compound	symmetry	case	theory	remark	surface formation energy [J m-2]
Al2As5Ga2In	R3m, #160	(11-20) slab, 8.2 Å thin film	GGA-PBEsol	doubtful: it includes the strain energy of another functional's geometry	0.66